First-principles data

Q: What does HSE06 on r2SCAN+rVV10 geometries give for a 5-layer stack of BN in Ab Bc Ab Ba Ab stacking (sites lettered from the bottom, anions in capitals) (remark: not checked against measurements)?
A: The VBM energy at 0.93 of the way from Γ to K, with the vacuum level above the slab set to zero is -6.622 eV, the layer-projected weight of the valence band maximum (VBM) on layer 1 from the bottom is 1 %, the layer-projected weight of the valence band maximum (VBM) on layer 2 from the bottom is 2 %, the layer-projected weight of the valence band maximum (VBM) on layer 3 from the bottom is 22 %, the layer-projected weight of the valence band maximum (VBM) on layer 4 from the bottom is 43 % and the layer-projected weight of the valence band maximum (VBM) on layer 5 from the bottom is 32 %.

Task: estimate the PBEsol (partly with r2SCAN force constants) + T-matrix and Boltzmann transport result for Si in an interstitial position (Si_i) in diamond-cubic Ge (Fd-3m) (1×10²⁰ cm⁻³ of defects in the +2 charge state, neglecting phonon-carrier scattering) (remark: the same calculation in r2SCAN missed its lab check on dopants that give free carriers; from a small supercell, whose images affect the defect strongly; the host's gap nearly or wholly closes in this functional).
Answer: phonon thermal conductivity degradation (T = 300 K) 27 % and Δ(1/κ) at room temperature 7.3 m K/kW

Q: What does PBEsol on rescaled r2SCAN geometries give for a free-standing 0.58 nm diameter [100] nanowire of RhAl (Pm-3m) (6 atoms per repeat, as Al3Rh3) (remark: not checked against measurements)?
A: The energy per atom relative to the bulk crystal at 0 K is 1.475 eV per atom and the surface excess energy based on nominal area at 0 K is 2.61 J m⁻².

Task: estimate the r²SCAN result for Sn on Hf's site in monoclinic HfO2 (P21/c) (net spin 0 μB at charge 0 and 1 μB at charge -1) (remark: one charge is never the lowest (negative U); the host also self-traps holes; such energies were too low in their lab check).
Answer: vertical emission energy for radiative hole capture at charge state -1 2.80 eV

Task: estimate the transition-state theory on r2SCAN+rVV10 result for the reaction O-H* + AlCl3 → O-AlCl2* + HCl at a full inhibitor layer of (dimethylamino)trimethylsilane (bound by SiMe3(NMe2) + H* → SiC3H9* + C2H7N; 2.8 per nm²) on amorphous SiO2 with 4.1 OH per nm² (1.45 nm² cell, gas at 10 Pa) (remark: not checked against measurements; one patch of a glass that a learned potential made; the slab has a lower form; with estimated vibrations).
Answer: base-10 logarithm of the per-site net rate in s⁻¹ at 150 °C, assuming no competing reactions -5.5, base-10 logarithm of the per-site net rate in s⁻¹ at 250 °C, assuming no competing reactions -4.5 and base-10 logarithm of the per-site net rate in s⁻¹ at 350 °C, assuming no competing reactions -3.8

Q: What does rev-vdW-DF2//r2SCAN+rVV10 give for the reaction Ni(SCH3)* + Cl* + CH3SH(g) → Ni(SCH3)2* + HCl(g) at a top Ni atom (originally bonded to 5 Cl) on NiCl2 (10-14) (lateral cell area of 1.44 nm²) (remark: not checked against measurements; its electronic state is in doubt)?
A: The ligand-uptake reaction energy is -0.06 eV.

Q: What does r2SCAN+rVV10 give for Hf0.5Zr0.5O2 (Pca2₁) (coherently strained (101) film, -3% biaxial, disorder represented by one Hf16Zr16O64 quasirandom cell, single ferroelectric domain, 1-axis long, 3-axis parallel to the fluorite-referenced polarization)?
A: The frozen-ion piezoelectric stress coefficient e33 is 0.65 C/m², the internal-strain contribution to the piezoelectric constant e33 is -2.71 C/m² and the clamped-ion elastic constant C33 is 458 GPa.

Q: What does TASK give for an O vacancy near the interface of SiO2 on Si0.75Ge0.25(110) strained to Si (4.7 Å into the amorphous SiO2 from interface 2, at a site bonded to 2 Si) (remark: one site in one model; the same calculation in HSE06 missed its lab check)?
A: The defect effective U parameter centered on charge state +1 is -3.14 eV.

Task: estimate the PW6B95-D3(BJ)//ωB97X-D3(BJ) result for an intermediate of the gas-phase ligand exchange Mo(N(CH3)2)4 + SiH2Cl2 → Mo(N(CH3)2)3Cl + SiH2ClN(CH3)2 (spin singlet, new bonds made and old ones not yet broken, off-path) (remark: not checked against measurements).
Answer: 298 K enthalpy referenced to the isolated reactants -34.7 kJ mol⁻¹

Task: estimate the optB88-vdW//r2SCAN+rVV10 result for tetrakis(dimethylamido)hafnium adsorbed on a full inhibitor layer of (dimethylamino)dimethyl(octyl)silane (bound by SiMe2(nOct)(NMe2) → SiC12H28N* + ½ H2; 1.3 per nm²), less one molecule per cell, on clean Cu(111) surface (lateral cell area: 1.48 nm²) (remark: not checked against measurements).
Answer: molecular adsorption energy (negative if bound) -1.62 eV

Task: estimate the RPBE//r2SCAN+rVV10 result for the reaction Ru(dmbd)(CO)3 → Ru(CO)3* + dmbd* (Ru(dmbd)(CO)3 = tricarbonyl(2,3-dimethylbutadiene)ruthenium) on clean Co(0001) surface (lateral cell area: 0.84 nm²) (remark: not checked against measurements).
Answer: final-state energy with products adsorbed, relative to reactants at infinite separation 0.20 eV

Task: estimate the RPBE result for diffusion of the Al self-interstitial along the coincidence interface of Al-terminated θ-CuAl2(001) with O-terminated α-quartz SiO2(0001) (matched at 3:5 surface cells, rotated by 15°, SiO2 strained by 3.5% and -0.4%) (remark: the same calculation in r2SCAN missed its lab check; an idealized interface; may depend on the cell's width).
Answer: migration energy along [010] 1.02 eV and migration energy along [-100] 1.02 eV

Q: What does rev-vdW-DF2 give for cyclo[C(CH(CH3)2)CH(O)CHC(CH3)CHCH](ads) + O(ads) → cyclo[C(CH(CH3)2)CH(O)CHC(CH2)CHCH](ads) + OH(ads) on Ru(0001) (remark: not checked against measurements)?
A: The ΔE_rxn (species adsorbed separately) is 0.10 eV.

Q: What does B2GP-PLYP-D3(BJ)//ωB97X-D3(BJ) give for ion-pair production in the gas phase (e + InH(OH)2 → In(OH)2⁺ + H⁻ + e) (remark: not checked against measurements)?
A: The thermodynamic energy threshold E_thr at 0 K is 10.00 eV.

Task: estimate the HSE result for Cu substitutional at the W site of freestanding single-layer 2H-WSe2 (remark: the spin is unsure; such sites, shapes and spins missed their lab check).
Answer: N_↑ − N_↓ (q = +1) 4 μB and N_↑ − N_↓ (q = -2) 3 μB

Q: What does PBE0-D3(BJ)//ωB97X-D3(BJ) give for the gas-phase reaction WCl5 + B(OH)(OSiH3)2 → W(OB(OSiH3)2)Cl4 + HCl (second reactant: a molecular model of boron's hydroxyl; surface modeled: silica) (remark: not checked against measurements; strong spin-orbit coupling is left out)?
A: The enthalpy of reaction at 298 K is -14.7 kJ mol⁻¹.